Computed values

C₂SiV in No. 156; LAK; V/N: 11.1 Å^3/atom